First-principles data

1. initially bare Cu2O(111), after replacing 2.4 O per nm² by 2 Cl each, 1.24 nm² cell: r2SCAN+rVV10 (remark: a rebuilt layer, which a real surface needn't reach; from a provisional projection) ICOHP prior to modification, averaged over the intact Cu–Cu back bonds of a lifted surface Cu that ends up bound to 3 added Cl -1.32 eV, mean ICOHP of the surviving back bonds to copper after modification, for a lifted surface copper atom bonded to 3 of the added chlorine atoms -0.70 eV